{"formula": "Al₂GaN₃", "sg": "Imm2", "xc": "PET-OMAD-S (machine-learned potential)", "average volume per atom [Å^3/atom]": 10.8}